Calculated properties

solid C3H9NOSi (SMILES CC(C)=NO[SiH3]) (molecular crystal, space group P21/c, 4 formula units per primitive cell) was studied in rev-vdW-DF2 (remark: this method missed its lab check on differences between like compounds; this functional's sublimation energies depend on the pseudopotentials), where its sublimation energy excluding zero-point and thermal contributions equals 66.4 kJ mol⁻¹, its subl. enthalpy (298 K) equals 60.8 kJ mol⁻¹, its cohesive energy of the crystal relative to unrelaxed molecules equals 69.0 kJ mol⁻¹ and its energy change upon gas-phase geometry optimization of a molecule extracted from the crystal equals -2.6 kJ mol⁻¹.
Within r²SCAN+rVV10//rev-vdW-DF2, solid Hf(C14H20NSi2)(NMe2) (C14H20NSi2 has SMILES C[Si](C)([N-][Si](C)(C)[c-]1cccc1)[c-]1cccc1) (P21/c molecular solid, 4 f.u. in each primitive cell, hypothetical packing borrowed from the analogous zirconium compound) (remark: the same calculation in rev-vdW-DF2 missed its lab check on differences between like compounds) is found to have a sublimation energy excluding zero-point and thermal contributions of 122.7 kJ mol⁻¹ and a subl. enthalpy (298 K, ΔE_static − 2RT approximation) of 117.8 kJ mol⁻¹.
the sublimation Y2(C2H12B2N)6(s) → Y2(C2H12B2N)6(g) (C2H12B2N has SMILES [BH3-][N+]([BH3-])(C)C) (molecular crystal, space group Pna21, 4 formula units per primitive cell) was studied in PBE0-D4//rev-vdW-DF2 (remark: the same calculation in rev-vdW-DF2 missed its lab check on differences between like compounds), where its sublimation energy excluding zero-point and thermal contributions equals 169.2 kJ mol⁻¹, its subl. enthalpy (298 K, ΔE_static − 2RT approximation) equals 164.2 kJ mol⁻¹ and its D4 dispersion correction to the static sublimation energy equals 174.0 kJ mol⁻¹.
solid Ga2(C11H24Te2)Cl6 (C11H24Te2 has SMILES CC(C)(C)[Te]CCC[Te]C(C)(C)C) (P-1 molecular crystal with 2 formula units in the primitive unit cell) was studied in r²SCAN+rVV10//rev-vdW-DF2 (remark: the same calculation in rev-vdW-DF2 missed its lab check on differences between like compounds), where its sublimation energy excluding zero-point and thermal contributions equals 199.0 kJ mol⁻¹ and its subl. enthalpy (298 K) equals 193.5 kJ mol⁻¹.
Within r²SCAN-D4//rev-vdW-DF2, solid Ti(mmp)2(OtBu)2 (molecular crystal, space group P212121, 4 formula units per primitive cell, hypothetical packing copied from the Hf analogue, an ordered model of a disordered crystal) (remark: the same calculation in rev-vdW-DF2 missed its lab check on differences between like compounds) is found to have a sublimation energy excluding zero-point and thermal contributions of 106.6 kJ mol⁻¹, a subl. enthalpy (298 K, ΔE_static − 2RT approximation) of 101.6 kJ mol⁻¹ and a D4 dispersion correction to the static sublimation energy of 80.0 kJ mol⁻¹.
Within rev-vdW-DF2, the sublimation 1/2 Al2(C4H11N2)2(Me)4(s) → AlC6H17N2(g) (C4H11N2 has SMILES CC(C)(C)N[NH-]) (molecular crystal, space group Pca21, 4 formula units per primitive cell, hypothetical packing copied from the Ga analogue, an ordered model of a disordered crystal) (remark: this method missed its lab check on differences between like compounds; this functional's sublimation energies depend on the pseudopotentials) is found to have a sublimation energy excluding zero-point and thermal contributions of 156.7 kJ mol⁻¹ and a subl. enthalpy (298 K, ΔE_static − 2RT approximation) of 151.7 kJ mol⁻¹.
Within r²SCAN+rVV10//rev-vdW-DF2, solid Sn(C4H9)2(C4H6S2) (C4H9 has SMILES [CH2-]CCC, C4H6S2 has SMILES CC([S-])=C(C)[S-]) (molecular crystal, space group P-1, 4 formula units per primitive cell) (remark: the same calculation in rev-vdW-DF2 missed its lab check on differences between like compounds) is found to have a sublimation energy excluding zero-point and thermal contributions of 138.5 kJ mol⁻¹ and a subl. enthalpy (298 K, ΔE_static − 2RT approximation) of 133.6 kJ mol⁻¹.
bulk solid GeCl4 (P21/c molecular crystal with 4 formula units in the primitive unit cell) was studied in PBE0-D4//rev-vdW-DF2 (remark: the same calculation in rev-vdW-DF2 missed its lab check on differences between like compounds), where its sublimation energy excluding zero-point and thermal contributions equals 54.2 kJ mol⁻¹, its subl. enthalpy (298 K) equals 49.2 kJ mol⁻¹ and its D4 dispersion correction to the static sublimation energy equals 62.9 kJ mol⁻¹.
Within rev-vdW-DF2, the sublimation of Ta4F20 (molecular crystal in the C2/m structure, primitive cell of 1 formula unit) (remark: this method missed its lab check on differences between like compounds; this functional's sublimation energies depend on the pseudopotentials) is found to have a sublimation energy excluding zero-point and thermal contributions of 121.4 kJ mol⁻¹, a subl. enthalpy (298 K) of 116.5 kJ mol⁻¹, a cohesive energy of the crystal relative to unrelaxed molecules of 127.2 kJ mol⁻¹ and an energy change upon gas-phase geometry optimization of a molecule extracted from the crystal of -5.8 kJ mol⁻¹.
Within PBE0-D4//rev-vdW-DF2, solid Zr(C15H27NSi)(C5H5)(Me) (C15H27NSi has SMILES Cc1c(C)c(C)[c-]([Si](C)(C)[N-]C(C)(C)C)c1C) (molecular crystal, space group Pna21, 4 formula units per primitive cell, an ordered model of a disordered crystal) (remark: the same calculation in rev-vdW-DF2 missed its lab check on differences between like compounds) is found to have a sublimation energy excluding zero-point and thermal contributions of 103.0 kJ mol⁻¹, a subl. enthalpy (298 K, ΔE_static − 2RT approximation) of 98.1 kJ mol⁻¹ and a D4 dispersion correction to the static sublimation energy of 120.9 kJ mol⁻¹.
Within rev-vdW-DF2, solid Nb(acac)(OMe)2Cl2 (molecular crystal, space group P21/c, 4 formula units per primitive cell) (remark: this method missed its lab check on differences between like compounds; this functional's sublimation energies depend on the pseudopotentials) is found to have a sublimation energy excluding zero-point and thermal contributions of 114.8 kJ mol⁻¹, a subl. enthalpy (298 K, ΔE_static − 2RT approximation) of 109.9 kJ mol⁻¹, a cohesive energy of the crystal relative to unrelaxed molecules of 120.9 kJ mol⁻¹ and an energy change upon gas-phase geometry optimization of a molecule extracted from the crystal of -6.1 kJ mol⁻¹.
Within PBE0-D4//rev-vdW-DF2, solid Ga(hfac)3 (P21/c molecular solid, 4 f.u. in each primitive cell, hypothetical packing borrowed from the analogous chromium compound) (remark: the same calculation in rev-vdW-DF2 missed its lab check on differences between like compounds) is found to have a sublimation energy excluding zero-point and thermal contributions of 108.1 kJ mol⁻¹, a subl. enthalpy (298 K) of 102.6 kJ mol⁻¹ and a D4 dispersion correction to the static sublimation energy of 127.1 kJ mol⁻¹.
the sublimation 1/2 Zn2(C11H17)2(s) → ZnC11H17(g) (C11H17 has SMILES CCc1c(C)c(C)[c-](C)c1C) (P-1 molecular crystal with 2 formula units in the primitive unit cell) was studied in PBE0-D4//rev-vdW-DF2 (remark: the same calculation in rev-vdW-DF2 missed its lab check on differences between like compounds), where its sublimation energy excluding zero-point and thermal contributions equals 224.3 kJ mol⁻¹ and its subl. enthalpy (298 K, ΔE_static − 2RT approximation) equals 219.4 kJ mol⁻¹.
solid Mo(C5H8N2)2(C5H7N2)2(NtBu)2 (C5H8N2 has SMILES Cc1cc(C)[nH]n1, C5H7N2 has SMILES Cc1cc(C)[n-]n1) (molecular crystal, space group Pc, 2 formula units per primitive cell) was studied in r²SCAN-D4//rev-vdW-DF2 (remark: the same calculation in rev-vdW-DF2 missed its lab check on differences between like compounds), where its sublimation energy excluding zero-point and thermal contributions equals 155.3 kJ mol⁻¹, its subl. enthalpy (298 K, ΔE_static − 2RT approximation) equals 150.3 kJ mol⁻¹ and its D4 dispersion correction to the static sublimation energy equals 110.6 kJ mol⁻¹.
Within r²SCAN+rVV10//rev-vdW-DF2, solid C2H8Br2Si2 (SMILES Br[SiH2]CC[SiH2]Br) (crystal type: molecular, space group: Pbca, formula units per cell: 4) (remark: the same calculation in rev-vdW-DF2 missed its lab check on differences between like compounds) is found to have a sublimation energy excluding zero-point and thermal contributions of 82.4 kJ mol⁻¹ and a subl. enthalpy (298 K) of 77.7 kJ mol⁻¹.
Within PBE0-D4//rev-vdW-DF2, solid Al(C9H15N2)(Me)2 (C9H15N2 has SMILES CC(C)(C)NCc1ccc[n-]1) (molecular crystal, space group P21/c, 4 formula units per primitive cell) (remark: the same calculation in rev-vdW-DF2 missed its lab check on differences between like compounds) is found to have a sublimation energy excluding zero-point and thermal contributions of 110.2 kJ mol⁻¹, a subl. enthalpy (298 K, ΔE_static − 2RT approximation) of 105.2 kJ mol⁻¹ and a D4 dispersion correction to the static sublimation energy of 93.3 kJ mol⁻¹.
solid Sb4O6 (SMILES [O]1[Sb]2[O][Sb]3[O][Sb]1[O][Sb]([O]2)[O]3) (molecular crystal, space group Fd-3m, 2 formula units per primitive cell) was studied in rev-vdW-DF2 (remark: this method missed its lab check on differences between like compounds; this functional's sublimation energies depend on the pseudopotentials), where its sublimation energy excluding zero-point and thermal contributions equals 215.6 kJ mol⁻¹, its subl. enthalpy (298 K) equals 212.3 kJ mol⁻¹, its cohesive energy of the crystal relative to unrelaxed molecules equals 238.8 kJ mol⁻¹ and its energy change upon gas-phase geometry optimization of a molecule extracted from the crystal equals -23.1 kJ mol⁻¹.
Within rev-vdW-DF2, solid Cu2(C8H18Si2)2(C2O4) (C8H18Si2 has SMILES C[Si](C)(C)C#C[Si](C)(C)C, C2O4 has SMILES O=C([O-])C(=O)[O-]) (C2/c molecular crystal with 2 formula units in the primitive unit cell) (remark: this method missed its lab check on differences between like compounds; this functional's sublimation energies depend on the pseudopotentials) is found to have a sublimation energy excluding zero-point and thermal contributions of 182.5 kJ mol⁻¹, a subl. enthalpy (298 K, ΔE_static − 2RT approximation) of 177.5 kJ mol⁻¹, a cohesive energy of the crystal relative to unrelaxed molecules of 191.5 kJ mol⁻¹ and an energy change upon gas-phase geometry optimization of a molecule extracted from the crystal of -9.1 kJ mol⁻¹.
Within rev-vdW-DF2, the sublimation of 1/2 W2(O2CCF3)4(s) to WC4F6O4(g) (molecules joined by long bonds, space group P-1, 1 formula unit per primitive cell, hypothetical packing copied from the Mo analogue) (remark: this method missed its lab check on differences between like compounds; this functional's sublimation energies depend on the pseudopotentials) is found to have a sublimation energy excluding zero-point and thermal contributions of 470.0 kJ mol⁻¹ and a subl. enthalpy (298 K) of 462.4 kJ mol⁻¹.
solid Zr(C6H6NO)2(NMe2)2 (C6H6NO has SMILES Cc1cccc([O-])n1) (P-1 molecular solid, 2 f.u. in each primitive cell, hypothetical packing borrowed from the analogous titanium compound) was studied in r²SCAN-D4//rev-vdW-DF2 (remark: the same calculation in rev-vdW-DF2 missed its lab check on differences between like compounds), where its sublimation energy excluding zero-point and thermal contributions equals 122.4 kJ mol⁻¹, its subl. enthalpy (298 K, ΔE_static − 2RT approximation) equals 117.4 kJ mol⁻¹ and its D4 dispersion correction to the static sublimation energy equals 78.8 kJ mol⁻¹.
solid Ti(C4H10Se)2Cl4 (C4H10Se has SMILES CC[Se]CC) (P21/c molecular crystal with 4 formula units in the primitive unit cell) was studied in r²SCAN+rVV10//rev-vdW-DF2 (remark: the same calculation in rev-vdW-DF2 missed its lab check on differences between like compounds), where its sublimation energy excluding zero-point and thermal contributions equals 135.1 kJ mol⁻¹ and its subl. enthalpy (298 K, ΔE_static − 2RT approximation) equals 130.2 kJ mol⁻¹.
Within rev-vdW-DF2, solid Co(hmds)(tmeda)(C4H14NSi2) (C4H14NSi2 has SMILES C[SiH](C)[N-][SiH](C)C) (molecular crystal, space group P21, 2 formula units per primitive cell) (remark: this method missed its lab check on differences between like compounds; this functional's sublimation energies depend on the pseudopotentials) is found to have a sublimation energy excluding zero-point and thermal contributions of 142.2 kJ mol⁻¹, a subl. enthalpy (298 K, ΔE_static − 2RT approximation) of 137.2 kJ mol⁻¹, a cohesive energy of the crystal relative to unrelaxed molecules of 149.5 kJ mol⁻¹ and an energy change upon gas-phase geometry optimization of a molecule extracted from the crystal of -7.3 kJ mol⁻¹.
Within r²SCAN-D4//rev-vdW-DF2, the sublimation of Nb4F20 (molecular crystal in the C2/m structure, primitive cell of 1 formula unit) (remark: the same calculation in rev-vdW-DF2 missed its lab check on differences between like compounds) is found to have a sublimation energy excluding zero-point and thermal contributions of 125.9 kJ mol⁻¹, a subl. enthalpy (298 K) of 121.3 kJ mol⁻¹ and a D4 dispersion correction to the static sublimation energy of 55.6 kJ mol⁻¹.
solid Cu(C7H11N2)(C6H12) (C7H11N2 has SMILES CC([NH-])=CC1=NCCC1, C6H12 has SMILES C=CC(C)(C)C) (molecular solid, space group P212121, 4 formula units in the primitive cell) was studied in r²SCAN+rVV10//rev-vdW-DF2 (remark: the same calculation in rev-vdW-DF2 missed its lab check on differences between like compounds), where its sublimation energy excluding zero-point and thermal contributions equals 117.7 kJ mol⁻¹ and its subl. enthalpy (298 K, ΔE_static − 2RT approximation) equals 112.7 kJ mol⁻¹.
Within PBE0-D4//rev-vdW-DF2, solid Fe(tBu-amd)2 (molecular crystal, space group Aea2, 2 formula units per primitive cell) (remark: the same calculation in rev-vdW-DF2 missed its lab check on differences between like compounds) is found to have a sublimation energy excluding zero-point and thermal contributions of 109.1 kJ mol⁻¹, a subl. enthalpy (298 K) of 103.4 kJ mol⁻¹ and a D4 dispersion correction to the static sublimation energy of 135.1 kJ mol⁻¹.
Within rev-vdW-DF2, the sublimation 1/2 Al2(C5H9O2)2(C4H9)4(s) → AlC13H27O2(g) (C5H9O2 has SMILES [O-]CC1CCCO1, C4H9 has SMILES [CH2-]C(C)C) (molecular crystal in the P-1 structure, primitive cell of 1 formula unit) (remark: this method missed its lab check on differences between like compounds; this functional's sublimation energies depend on the pseudopotentials) is found to have a sublimation energy excluding zero-point and thermal contributions of 173.6 kJ mol⁻¹ and a subl. enthalpy (298 K, ΔE_static − 2RT approximation) of 168.6 kJ mol⁻¹.
solid Hf(hmds)(C5H5)Cl2 (molecular crystal, space group P-1, 2 formula units per primitive cell, hypothetical packing copied from the Ti analogue) was studied in r²SCAN+rVV10//rev-vdW-DF2 (remark: the same calculation in rev-vdW-DF2 missed its lab check on differences between like compounds), where its sublimation energy excluding zero-point and thermal contributions equals 122.2 kJ mol⁻¹ and its subl. enthalpy (298 K, ΔE_static − 2RT approximation) equals 117.3 kJ mol⁻¹.
Within r²SCAN+rVV10//rev-vdW-DF2, solid Cu2(C6H10)2(C2O4) (C6H10 has SMILES CCC#CCC, C2O4 has SMILES O=C([O-])C(=O)[O-]) (molecular crystal, space group P21/c, 2 formula units per primitive cell) (remark: the same calculation in rev-vdW-DF2 missed its lab check on differences between like compounds) is found to have a sublimation energy excluding zero-point and thermal contributions of 190.0 kJ mol⁻¹ and a subl. enthalpy (298 K) of 186.2 kJ mol⁻¹.
solid Sn(C9H16NS2)2(C4H9)2 (C9H16NS2 has SMILES CCN(C(=S)[S-])C1CCCCC1, C4H9 has SMILES [CH2-]CCC) (molecular crystal, space group P-1, 2 formula units per primitive cell, an ordered model of a disordered crystal) was studied in rev-vdW-DF2 (remark: this method missed its lab check on differences between like compounds; this functional's sublimation energies depend on the pseudopotentials), where its sublimation energy excluding zero-point and thermal contributions equals 215.7 kJ mol⁻¹, its subl. enthalpy (298 K, ΔE_static − 2RT approximation) equals 210.8 kJ mol⁻¹, its cohesive energy of the crystal relative to unrelaxed molecules equals 238.2 kJ mol⁻¹ and its energy change upon gas-phase geometry optimization of a molecule extracted from the crystal equals -22.5 kJ mol⁻¹.
solid C10H24Cl2GeN6 (SMILES CN(C)C(=[N][Ge]([Cl])([Cl])[N]=C(N(C)C)N(C)C)N(C)C) (P21/c molecular crystal with 4 formula units in the primitive unit cell) was studied in rev-vdW-DF2 (remark: this method missed its lab check on differences between like compounds; this functional's sublimation energies depend on the pseudopotentials), where its sublimation energy excluding zero-point and thermal contributions equals 142.8 kJ mol⁻¹, its subl. enthalpy (298 K, ΔE_static − 2RT approximation) equals 137.8 kJ mol⁻¹, its cohesive energy of the crystal relative to unrelaxed molecules equals 154.6 kJ mol⁻¹ and its energy change upon gas-phase geometry optimization of a molecule extracted from the crystal equals -11.8 kJ mol⁻¹.
solid Ga(C9H19N2)2Cl (C9H19N2 has SMILES CCC(=NC(C)C)[N-]C(C)C) (C2/c molecular solid, 2 f.u. in each primitive cell, hypothetical packing borrowed from the analogous aluminum compound) was studied in r²SCAN-D4//rev-vdW-DF2 (remark: the same calculation in rev-vdW-DF2 missed its lab check on differences between like compounds), where its sublimation energy excluding zero-point and thermal contributions equals 119.9 kJ mol⁻¹, its subl. enthalpy (298 K, ΔE_static − 2RT approximation) equals 115.0 kJ mol⁻¹ and its D4 dispersion correction to the static sublimation energy equals 81.1 kJ mol⁻¹.
crystalline Ir(acac)3 (P21/c molecular solid, 4 f.u. in each primitive cell, hypothetical packing borrowed from the analogous chromium compound) was studied in r²SCAN-D4//rev-vdW-DF2 (remark: the same calculation in rev-vdW-DF2 missed its lab check on differences between like compounds), where its sublimation energy excluding zero-point and thermal contributions equals 139.1 kJ mol⁻¹, its subl. enthalpy (298 K) equals 132.2 kJ mol⁻¹ and its D4 dispersion correction to the static sublimation energy equals 83.5 kJ mol⁻¹.